Task: estimate the HSE06 on r²SCAN geometries result for an O atom (bonded to 1 In and 2 Ga; 3.19 Å from the defect) at an O vacancy (charge 0; the missing O was bonded to 2 In and 1 Ga; nearest metals Ga at 1.6 Å, In at 1.7 Å, In at 2.5 Å, In at 3.5 Å and In at 3.5 Å) in amorphous InGaZnO4 (cooled at 270 K/ps) (remark: such values missed their lab check; a learned potential made the glass).
Answer: quadrupole coupling C_Q of ¹⁷O 6.36 MHz

Task: estimate the HSE06 on r²SCAN geometries result for an O atom (bonded to 1 In, 1 Ga and 1 Zn; 2.94 Å from the defect) at interstitial H (charge -1; as H on metal; nearest metals Ga at 1.6 Å, Ga at 2.4 Å, Zn at 2.4 Å, Ga at 2.8 Å and Zn at 2.9 Å) in a-In–Ga–Zn–O with cation ratio In:Ga:Zn = 1:3:2 (remark: such values missed their lab check; a learned potential made the glass; usually not the lowest form at this charge; includes a lasting rearrangement of the glass).
Answer: quadrupole coupling C_Q of ¹⁷O 5.50 MHz

Task: estimate the LAK on r²SCAN geometries result for an O atom (bonded to 2 In, 1 Ga and 1 Zn at 1.84 to 2.35 Å) in amorphous In-Ga-Zn oxide (In:Ga:Zn = 2:2:1) (defect-free, quenched sample 4) (remark: such values missed their lab check; a learned potential made the glass).
Answer: quadrupole coupling C_Q of ¹⁷O -1.33 MHz

Task: estimate the HSE06 on r²SCAN geometries result for an O atom (bonded to 1 In and 3 Zn; 3.20 Å from the defect) at an O vacancy holding two H (charge +2; as one H on metal and a hydroxyl; the missing O was bonded to 2 In and 1 Ga; nearest metals Ga at 1.7 Å, In at 2.1 Å, Zn at 3.2 Å, In at 3.3 Å and Zn at 3.4 Å) in a-In–Ga–Zn–O with cation ratio In:Ga:Zn = 5:1:6 (remark: such values missed their lab check; a learned potential made the glass).
Answer: quadrupole coupling C_Q of ¹⁷O 3.74 MHz

Q: What does LAK on r²SCAN geometries give for an O atom (bonded to 2 In and 3 Zn; 2.82 Å from the defect) at interstitial H (charge -1; as H on metal; nearest metals Zn at 1.8 Å, Zn at 1.9 Å, In at 2.1 Å, Zn at 2.9 Å and Zn at 3.0 Å) in amorphous In-Zn-O with In:Zn = 1:3 (remark: such values missed their lab check; a learned potential made the glass; usually not the lowest form at this charge; the sign means little, as η is near 1)?
A: The quadrupole coupling C_Q of ¹⁷O is 1.89 MHz.

Task: estimate the HSE06 on r²SCAN geometries result for an O atom (bonded to 3 In and 1 Zn; 3.33 Å from the defect) at interstitial H (charge -1; as H on metal; nearest metals In at 1.9 Å, In at 2.3 Å, In at 2.9 Å, Ga at 3.1 Å and Ga at 3.4 Å) in a-In–Ga–Zn–O with cation ratio In:Ga:Zn = 10:1:1 (remark: such values missed their lab check; a learned potential made the glass; usually not the lowest form at this charge).
Answer: quadrupole coupling C_Q of ¹⁷O -0.78 MHz

Task: estimate the HSE06 on r²SCAN geometries result for an O atom (bonded to 2 Ga and 1 Zn at 1.82 to 2.05 Å) (the higher in coupling of 2 such) in amorphous Ga-Zn-O with Ga:Zn = 5:1 (defect-free quenched configuration #2) (remark: such values missed their lab check; a learned potential made the glass).
Answer: quadrupole coupling C_Q of ¹⁷O 6.25 MHz

Task: estimate the HSE06 on r²SCAN geometries result for an O atom (bonded to 3 In; 2.67 Å from the defect) at interstitial H (charge -1; as a hydroxyl; nearest metals In at 2.3 Å, Zn at 2.4 Å, In at 2.5 Å, Zn at 2.5 Å and In at 2.7 Å) in a-In–Ga–Zn–O with cation ratio In:Ga:Zn = 4:1:1 (remark: such values missed their lab check; a learned potential made the glass; it may ionize in a larger cell; metals trap two of the electrons, and in HSE06 such forms are almost never as stable as charge +1).
Answer: quadrupole coupling C_Q of ¹⁷O 4.32 MHz

Task: estimate the DFT-r2SCAN result for an O atom (bonded to 3 Ga at 1.88 to 1.90 Å) (the 2nd highest in coupling of 3 such) in amorphous Ga2O3 (defect-free, quenched sample 1) (remark: such values missed their lab check; a learned potential made the glass).
Answer: quadrupole coupling C_Q of ¹⁷O 5.97 MHz and field-gradient asymmetry η 0.70

Task: estimate the LAK on r²SCAN geometries result for an O atom (bonded to 2 In, 1 Ga and 1 Zn; to 2 In and 1 Ga without the defect; 3.28 Å from the defect) at interstitial H (charge +1; as a hydroxyl; nearest metals Zn at 2.3 Å, Zn at 2.3 Å, In at 2.6 Å, In at 2.9 Å and In at 3.0 Å) in a-In–Ga–Zn–O with cation ratio In:Ga:Zn = 3:1:2 (remark: such values missed their lab check; a learned potential made the glass).
Answer: quadrupole coupling C_Q of ¹⁷O 1.79 MHz

Task: estimate the LAK on r²SCAN geometries result for an O atom (bonded to 2 In and 1 Ga at 1.86 to 2.20 Å) in a-In–Ga–Zn–O with cation ratio In:Ga:Zn = 2:3:1 (defect-free quenched configuration #1) (remark: such values missed their lab check; a learned potential made the glass; the sign means little, as η is near 1).
Answer: quadrupole coupling C_Q of ¹⁷O 4.08 MHz

Q: What does DFT-r2SCAN give for an O atom (bonded to 1 In, 1 Ga and 1 Zn; 2.77 Å from the defect) at an O vacancy (charge 0; the missing O was bonded to 3 In and 1 Ga; nearest metals In at 1.8 Å, Ga at 1.9 Å, In at 2.6 Å, In at 3.4 Å and In at 3.6 Å) in a-In–Ga–Zn–O with cation ratio In:Ga:Zn = 2:1:1 (remark: such values missed their lab check; a learned potential made the glass)?
A: The quadrupole coupling C_Q of ¹⁷O is 4.84 MHz and the field-gradient asymmetry η is 0.48.

Q: What does DFT-r2SCAN give for an O atom (bonded to 1 In, 1 Ga and 2 Zn at 1.95 to 2.48 Å) in a-In–Ga–Zn–O with cation ratio In:Ga:Zn = 1:1:2 (defect-free quenched configuration #6) (remark: such values missed their lab check; a learned potential made the glass)?
A: The quadrupole coupling C_Q of ¹⁷O is -4.05 MHz and the field-gradient asymmetry η is 0.42.

Task: estimate the LAK on r²SCAN geometries result for an O atom (bonded to 2 In, 1 Ga and 1 Zn at 1.84 to 2.33 Å) in a-In–Ga–Zn–O with cation ratio In:Ga:Zn = 2:1:2 (defect-free quenched configuration #2) (remark: such values missed their lab check; a learned potential made the glass; the sign means little, as η is near 1).
Answer: quadrupole coupling C_Q of ¹⁷O 3.37 MHz

Q: What does DFT-r2SCAN give for an O atom (bonded to 2 In and 2 Ga; 2.59 Å from the defect) at an O vacancy holding one H (charge +1; as H on metal; the missing O was bonded to 3 In and 1 Ga; nearest metals In at 2.1 Å, Ga at 2.1 Å, In at 2.4 Å, In at 2.6 Å and In at 3.3 Å) in amorphous In-Ga-O with In:Ga = 2:1 (remark: such values missed their lab check; a learned potential made the glass)?
A: The quadrupole coupling C_Q of ¹⁷O is -3.19 MHz and the field-gradient asymmetry η is 0.10.

Q: What does DFT-r2SCAN give for an O atom (bonded to 4 In; 3.35 Å from the defect) at interstitial H (charge -1; as H on metal; nearest metals In at 1.9 Å, In at 2.0 Å, In at 2.7 Å, Zn at 2.9 Å and In at 3.2 Å) in a-In–Ga–Zn–O with cation ratio In:Ga:Zn = 3:1:1 (remark: such values missed their lab check; a learned potential made the glass; usually not the lowest form at this charge; includes a lasting rearrangement of the glass)?
A: The quadrupole coupling C_Q of ¹⁷O is 2.87 MHz and the field-gradient asymmetry η is 0.56.

Task: estimate the HSE06 on r²SCAN geometries result for an O atom (bonded to 2 In and 1 Ga; 3.17 Å from the defect) at interstitial H (charge -1; as H on metal; nearest metals Ga at 1.7 Å, In at 2.3 Å, Ga at 2.5 Å, In at 2.8 Å and In at 3.1 Å) in amorphous In-Ga-O with In:Ga = 1:5 (remark: such values missed their lab check; a learned potential made the glass; usually not the lowest form at this charge).
Answer: quadrupole coupling C_Q of ¹⁷O 6.07 MHz

Q: What does LAK on r²SCAN geometries give for an O atom (bonded to 1 In and 3 Zn at 1.94 to 2.37 Å) in amorphous In-Ga-Zn oxide (In:Ga:Zn = 1:2:1) (defect-free, quenched sample 2) (remark: such values missed their lab check; a learned potential made the glass)?
A: The quadrupole coupling C_Q of ¹⁷O is -2.87 MHz.

Q: What does LAK on r²SCAN geometries give for an O atom (bonded to 3 Zn; 1.79 Å from the defect) at interstitial H (charge -1; as a hydroxyl; nearest metals Ga at 2.4 Å, Zn at 2.5 Å, Zn at 2.5 Å, Zn at 2.6 Å and Zn at 3.0 Å) in amorphous Ga-Zn-O with Ga:Zn = 1:5 (remark: such values missed their lab check; a learned potential made the glass; it may ionize in a larger cell; metals trap two of the electrons, and in HSE06 such forms are almost never as stable as charge +1; includes a lasting rearrangement of the glass)?
A: The quadrupole coupling C_Q of ¹⁷O is 3.23 MHz.

Q: What does DFT-r2SCAN give for an O atom (bonded to 1 In and 3 Zn; 3.36 Å from the defect) at an O vacancy holding one H (charge +1; as H on metal; the missing O was bonded to 2 In, 1 Ga and 1 Zn; nearest metals In at 1.8 Å, Zn at 2.2 Å, Ga at 2.2 Å, In at 2.5 Å and Zn at 3.4 Å) in a-In–Ga–Zn–O with cation ratio In:Ga:Zn = 1:3:6 (remark: such values missed their lab check; a learned potential made the glass; includes a lasting rearrangement of the glass)?
A: The quadrupole coupling C_Q of ¹⁷O is -1.92 MHz and the field-gradient asymmetry η is 0.82.

Q: What does DFT-r2SCAN give for an O atom (bonded to 2 In and 1 Ga; 3.88 Å from the defect) at interstitial H (charge -1; as a hydroxyl; nearest metals In at 2.6 Å, In at 2.7 Å, In at 2.8 Å, In at 2.9 Å and In at 3.1 Å) in amorphous In-Ga-O with In:Ga = 3:1 (remark: such values missed their lab check; a learned potential made the glass; it may ionize in a larger cell; metals trap two of the electrons, and in HSE06 such forms are almost never as stable as charge +1)?
A: The quadrupole coupling C_Q of ¹⁷O is 5.55 MHz and the field-gradient asymmetry η is 0.65.